formula, case, method, remark, C_Q(¹⁷O) [MHz], EFG asymmetry parameter η
amorphous form of InGaZnO4, "O atom (bonded to 1 In and 2 Ga; 3.66 Å from the defect) at an O vacancy (charge 0; the missing O was bonded to 1 In, 1 Ga and 1 Zn; nearest metals Ga at 1.8 Å, In at 2.1 Å, Zn at 2.4 Å, Ga at 2.8 Å and Ga at 3.2 Å)", r2SCAN, such values missed their lab check; a learned potential made the glass; it may ionize in a larger cell, 4.21, 0.37